Simulation summary

formula, system, theory, remark, result
gaseous GaH3(OMe2)⁻, "doublet, in loosely held pieces, anion of: (dimethyl ether)trihydridogallium", ωB97X-D3(BJ), the ion is at best metastable, Hirshfeld atomic charge of Ga -0.27 e; Ga Hirshfeld spin population 0.82
gaseous GaClBr2⁻, "doublet, anion of: dibromochlorogallium", ωB97X-D3(BJ), -, Hirshfeld atomic charge of Ga 0.12 e; Hirshfeld atomic charge of Cl -0.37 e; Hirshfeld charge per Br atom -0.37 e; Ga Hirshfeld spin population 0.65; Cl Hirshfeld spin population 0.10; Hirshfeld spin population per Br atom 0.12